formula & symmetry & functional & average high-frequency dielectric constant & direction-averaged n(0) & birefringence n$_{∥}$ − n$_{⊥}$ relative to the optic axis \\
\hline
ordered Na$_{0.5}$Li$_{1.5}$O & Pn$\bar{3}$m, No. 224 & DFT-PBEsol & 3.011 & 1.735 & 0.000 \\